otherwise H-terminated Si(110), gain peak (mostly the Si-H stretch of SiH bonded to three Si; the lower in wavenumber of 2 such) in the infrared difference spectrum (after less before, reacting groups only, field normal to the surface, 20 cm-1 line width) of the step BH3(g) → BH2* + H* (at two bonded surface atoms (bare Si and bare Si)), A$_{cell}$ = 1.3 nm² | r2SCAN+rVV10 (remark: not checked against measurements; this method's intensities are noisy on Si and Ge, and weak ones by twofold or more; the product may have lower forms) | IR intensity increase ΔI per cell, as one line of the same peak height 8.3 km/mol
α-cristobalite SiO2(101) with 4.9 NH2 per nm², gain peak (mostly the symmetric C-H stretch of CH3 bonded to Si) in the infrared difference spectrum (after less before, reacting groups only, field normal to the surface, 20 cm-1 line width) of the step N-H* + SiMe3(NMe2) → N-SiMe3* + HNMe2, 1.6 nm² cell | r2SCAN+rVV10 (remark: not checked against measurements; one of several forms of this termination; the product may have lower forms) | IR intensity increase ΔI per cell, as one line of the same peak height 7.0 km/mol
β-Si$_{3}$N$_{4}$(0001) with NH$_{2}$ and NH coverages of 6.0 and 6.0 nm⁻², gain peak (mostly the scissor of NH2 bonded to Si) in the infrared difference spectrum (after less before, reacting groups only, field normal to the surface, 20 cm-1 line width) of the step N-MoF5* + N2H4 → N-MoF4(NHNH2)* + HF (earlier: MoF6 binds at N-H and loses F as HF; one surface proton had also moved), A$_{cell}$ = 1.5 nm² | r2SCAN+rVV10 (remark: not checked against measurements; the product may have lower forms) | IR intensity increase ΔI per cell, as one line of the same peak height 22 km/mol